Calculated properties

With HSE06, we obtain for O interstitial in amorphous In-Ga-Zn-O (In:Ga:Zn = 2:3:1) (remark: a learned potential made the glass; not checked against measurements; it may sooner change its charge at some sites; a lower hop is often missed) a standard deviation over sites of the lowest single-hop barrier (charge -2, the spare oxide ion moves on) of 0.29 eV.